Compound	Space group	Case	Theory	Remark	Directionally averaged hole effective mass (harmonic mean) [m0]
CaFCl	P4/nmm	-1.5% biaxial strain in the (001) plane	r²SCAN+D3(BJ)	doubtful	5.079
ScAlO$_3$	R3m	+2% uniaxial strain along [11-20]	DFT-PBE	-	0.918